DFT results

* Ag2ZnAl (space group P4/mmm): r²SCAN shear modulus 31.9 GPa, Young's modulus 87.4 GPa, Poisson ratio 0.37, density 8.13 g/cm³, hydrostatic bulk modulus 112 GPa, universal anisotropy index 9.5
* SrY5Ag6 (space group Cmmm): r²SCAN mean Bader basin volume (Sr) 19.3 Å³, mean Bader basin volume (Y) 17.6 Å³, mean Bader basin volume (Ag) 31.3 Å³
* YNi2Si3 (space group I4/mmm): r²SCAN wavelength (dip in reflectance) 510 nm, reflectance (dip in reflectance) 38 %
* RbHClF (space group Ima2): r²SCAN formation energy -1.95 eV/atom
* ordered Mg1.5Zn4.5Cu (space group Immm): r²SCAN interband ε2 (3 eV) 11, interband ε2 (5 eV) 2.6
* CsScPuBr6 (space group P312): r²SCAN+U nearest neighbours (Sc–Br) 2.70 Å, nearest neighbours (Pu–Br) 2.97 Å, nearest neighbours (Cs–Br) 3.64 Å
* Ba5Eu (space group Cmmm): r²SCAN states at the Fermi level 0.79 per eV per atom
* KAgCmTe3 (space group Cmcm): r²SCAN+rVV10 band centre from the Fermi level (filled shells, Cm 5f) -2.96 eV, electrons per atom (filled shells, Te 5s) 1.8, band centre from the Fermi level (filled shells, Te 5s) -10.29 eV, electrons per atom (filled shells, Te 5p) 4.6, band centre from the Fermi level (filled shells, Te 5p) -1.65 eV
* BaIn2TiF8 (space group P2/m): HSE06 calculated least direct gap 2.50 eV, calculated band gap with spin-orbit coupling 2.40 eV
* Zr4Zn2O (space group C2/m): r²SCAN nearest neighbours (Zr–O) 2.26 Å, nearest neighbours (Zn–Zn) 2.46 Å
* Cs2CrI2Cl2 (space group Cmce): r²SCAN+U+rVV10 magnetisation 0.18 T
* C9H10N2O4S (space group P21): HSE06 calculated least direct gap 4.83 eV, calculated band gap with spin-orbit coupling 4.63 eV
* ThB4 (space group P4/mbm): r²SCAN mean Bader charge (Th) 1.89 e, mean Bader charge (B) -0.47 e
* NbCu3 (space group Pmmn): r²SCAN reflectance (450 nm) 47 %, reflectance (550 nm) 55 %, reflectance (633 nm) 55 %, reflectance (650 nm) 55 %
* Ag4GaTe5 (space group I4/m): r²SCAN+rVV10 resistivity times mean free path along worst axis 17.2 ×10⁻¹⁶ Ω m²
* Na2AgCdCl5 (space group Cmc21): r²SCAN+rVV10 volume 23.7 Å³/atom
* Sr2PbSnO6 (space group P21/c): r²SCAN electron effective mass 0.51 m_e
* CuF (space group I41/amd): r²SCAN electrons per atom (filled shells, Cu 3d) 9.6, band centre from the valence band top (filled shells, Cu 3d) -1.73 eV, electrons per atom (filled shells, F 2p) 5.7, band centre from the valence band top (filled shells, F 2p) -5.78 eV
* LaIrPdSi2 (space group I-4m2): r²SCAN resistivity times mean free path along worst axis 16.8 ×10⁻¹⁶ Ω m²
* SrLaAgTeSe2 (space group Cmcm): r²SCAN+rVV10 shifted to the HSE06 gap refractive index at 589 nm (along a) 2.89, refractive index at 589 nm (along b) 2.82, refractive index at 589 nm (along c) 2.85
* BiMgGaS4 (space group Imma): r²SCAN energy above hull 87 meV/atom, cohesive energy 3.51 eV/atom, density 4.58 g/cm³, formation energy with spin-orbit coupling -0.799 eV/atom
* Tm2In (space group P63/mmc): r²SCAN electrons per atom (filled shells, Tm 5d) 2.0, band centre from the Fermi level (filled shells, Tm 5d) -1.68 eV, electrons per atom (filled shells, In 5s) 1.1, band centre from the Fermi level (filled shells, In 5s) -5.96 eV, electrons per atom (filled shells, In 5p) 2.6, band centre from the Fermi level (filled shells, In 5p) -1.97 eV
* Mg4P6ON12 (space group I-43m): r²SCAN r2SCAN gap without the coupling 4.39 eV
* KBaNbS4 (space group Pnma): r²SCAN+rVV10 shifted to the HSE06 gap refractive index at 589 nm (along a) 2.41, refractive index at 589 nm (along b) 2.48, refractive index at 589 nm (along c) 2.45